With HSE06 ΔSCF, we obtain for an O atom (bonded to 1 Ga at 1.88 Å, 1 In at 2.13 Å and 1 Hf at 2.15 Å; bonded to the added Hf; 3.3 Å into the amorphous InGaZn4O7 from the interface) at Hf on Zn's site with added H (charge +3; 3.5 Å into the amorphous InGaZn4O7 from the interface) in a stack of amorphous InGaZn4O7 capped with amorphous HfO2 (remark: atoms' shifts narrowly missed their lab check; one small model of the interface; includes a wider rearrangement of the stack) a core-level shift (CLS) of O 1s from its mean binding energy inside the pristine (defect-free) amorphous InGaZn4O7 of 0.47 eV.
Calculations on an O atom (neighbours Ga at 1.83 Å (which has 4 O), Ga at 1.86 Å (4 O), Zn at 1.89 Å (4 O)) in amorphous GaZnO_x (Ga/Zn = 2/1) (pristine, quenched model 5, 1 eV broadening, energies calibrated against the measured ZnO peak) with r²SCAN with half a core hole (remark: not checked against measurements; a learned potential made the glass) yield an O K-edge σ_abs at peak 1 of 2 of 1.47 Mb and an O K-edge XAS peak cross-section (peak 2 of 2) of 0.55 Mb.
With r²SCAN+rVV10, we obtain for the reaction Zr(OCH3)3* + F* + CH3OH(g) → Zr(OCH3)4* + HF(g) at a top Zr atom (originally bonded to 6 F) on amorphous form of ZrF4 (surface unit cell of 1.39 nm²) (remark: not checked against measurements; a state may be metastable; one site of one small amorphous model) a ligand uptake energy (negative = exothermic) of 0.69 eV.
Calculations on a surface Hf atom (bonded to 6 O, and to O of the adsorbate; 1.1 Å below the adsorbate-free surface's top heavy atom) beside intact adsorbed N2O on pristine monoclinic HfO2(001) (coverage 0.95 × 10¹⁴ cm⁻²) with r²SCAN on r²SCAN+rVV10 geometries (remark: the surface is metastable, as it has a lower form) yield a ground-state Bader charge of Hf of 2.63 e and a Bader charge on core-ionised Hf, counting the hole's positive charge of 2.77 e.
With rev-vdW-DF2//r²SCAN+rVV10, we obtain for HBr adsorbed on the bare (111) surface of Si in a (2×2) adatom plus rest-atom reconstruction (coverage 0.65 per nm², reacted: split into Br (on Si) and H (on Si), 1 Br-H bond opened) (remark: the same calculation in r2SCAN+rVV10 missed its lab check; other products may be lower) an E_ads for reactive adsorption from the gas phase (negative if exothermic) of -2.47 eV.
Calculations on an As dangling bond (backed by one Al, one Ga and one In) with added NH2 near the interface of Al2O3 on As-terminated In0.5Ga0.5As(001) (in the In0.5Ga0.5As layer, 0.8 Å from its lower arsenic-terminated (001) boundary with Al2O3 (interface 2)) with HSE06 (remark: one site in one model; the site was built around H, so may be tight; a lower structure may be missing; the passivant also bonds to other atoms; not checked against measurements) yield a binding energy (positive if bound) relative to a free NH2 radical, Fermi level at the CBM of In0.5Ga0.5As of 2.66 eV.
Calculations on the reaction O(surface) + 2 HCl(g) → 2 Cl(surface) + H2O(g) on SiO2(0001) (α-quartz, initially bare, Si-O-Si terminated) after O → 2 Cl substitution at 1.4 sites/nm² (surface unit cell of 1.44 nm²) with r²SCAN+rVV10 (remark: not checked against measurements; a rebuilt layer, which a real surface needn't reach) yield a mean energy of reaction for building up this coverage from zero of 0.11 eV and an average reaction energy from 0.7 per nm² to this coverage of 0.14 eV.
Calculations on interstitial Ir in beta-Si3N4 in P63/m (charge -3, atom: Si with 4 N at 1.80 to 1.83 Å and 1 Ir at 2.33 Å, 2.3 Å from the defect) with r2SCAN yield a ground-state Bader charge of Si of 2.93 e and a change in Si Bader charge relative to the perfect crystal of -0.15 e.